Simulation summary

When gaseous GeH3Cl⁺ (doublet, cation of: chlorogermane) is calculated with ωB97X-D3(BJ), the ZPE is 0.605 eV, the lowest harmonic vibrational frequency is 312 cm-1 and the max. harmonic vib. freq. is 2309 cm-1.